First-principles data

Within RPBE, a freestanding sheet of Pt4Te3SSe4 (remark: doubtful: it includes the strain energy of another functional's geometry) is found to have a ΔE_mix vs. isostructural 2D PtSSe and 2D PtTeSe of -4.311 meV/atom. Within DFT-PBE, a freestanding sheet of Pt2TeSSe2 (remark: doubtful: it includes the strain energy of another functional's geometry) is found to have a ΔE_mix vs. isostructural 2D PtSSe and 2D PtTeSe of -4.346 meV/atom.